| Crystal | Symmetry | Theory | Volume [A^3/atom] |
|---|---|---|---|
| CaO2 | I4/mmm | r2SCAN | 12 |
| BiCd₂₄Be₇Se₃₂ | P4̄3m | r2SCAN+rVV10 | 26 |